## Co3PtMn4 (Im-3m, no. 229)
HISS results
remark: doubtful
volume: 14.8 Å³ per atom

## Ti3GaC (Cmcm, no. 63), -0.8% uniaxial strain along [001]
DFT-HSE06 results
volume: 13.8 Å³ per atom

## KRhSe2 (R3m)
DFT-HSE06 results
volume: 22.9 Å³ per atom

## Ge3Si (P-4m2, no. 115), at 8 GPa
Tersoff (force field) results
volume: 20.2 Å³ per atom

## PbCd3Zn2Se6 (Cm, no. 8)
PET-OMat-S (machine-learned potential) results
volume: 28.2 Å³ per atom

## CaAu2SiSTe3 (Cm, no. 8)
r2SCAN+D3(BJ)-ATM results
volume: 27.7 Å³ per atom

## HfCoZn (Cmcm), +1.5% uniaxial strain along [100]
rev-vdW-DF2 results
volume: 14.9 Å³ per atom

## WPtAu (P4/nmm, no. 129)
vdW-DF3-opt1 results
volume: 16.1 Å³ per atom

## Y2ZnNi3 (R-3m)
PET-OMat-S (machine-learned potential) results
volume: 16.2 Å³ per atom

## CdZn3Se3Te (Pmm2, no. 25), +1.2% uniaxial strain along [010]
r2SCAN-L results
volume: 26.0 Å³ per atom

## SbNO (Cc, no. 9)
PBE0 results
volume: 20.8 Å³ per atom

## Pb3S2Se (C2/c, no. 15)
r2SCAN+rVV10 results
volume: 27.1 Å³ per atom